Within DFT-r2SCAN, double perovskite Ba2YSbO6 in Fm-3m is found to have a crystallographic density Dx of 6.44 g cm⁻³ and an E_coh of 5.73 eV atom⁻¹.